Q: What does scalar-relativistic r²SCAN give for the isolated neutral Te–Ir diatomic system (lowest-energy state found, ratio of the interatomic potential to the unscreened nuclear repulsion) (remark: not checked against measurements)?
A: The screening function Φ(R = 0.9 Å) is 0.00786, the screening function Φ(R = 1 Å) is 0.00553 and the screening function Φ(R = 1.1 Å) is 0.00390.